{"compound": "Ba4AsP2", "space_group": "I-42d", "method": "r2SCAN+rVV10", "N(E_F) [per eV per atom]": 1.01}
{"compound": "MgV4Rh5", "space_group": "P4/mmm", "method": "r²SCAN", "N(E_F) [per eV per atom]": 0.77}
{"compound": "La21Co8Sn7C12", "space_group": "Fm-3m", "method": "r²SCAN", "N(E_F) [per eV per atom]": 0.51}
{"compound": "BaZrZn4", "space_group": "P6/mmm", "method": "r²SCAN", "N(E_F) [per eV per atom]": 0.56}
{"compound": "La2RhIrP2O2", "space_group": "P-4m2", "method": "r²SCAN", "N(E_F) [per eV per atom]": 0.46}
{"compound": "TiRhPdAl", "space_group": "I-4m2", "method": "r²SCAN", "N(E_F) [per eV per atom]": 0.30}
{"compound": "La2FeGa10", "space_group": "I4/mmm", "method": "r²SCAN", "N(E_F) [per eV per atom]": 0.24}
{"compound": "LaMgIr2Ge2", "space_group": "P-3m1", "method": "r²SCAN", "N(E_F) [per eV per atom]": 0.60}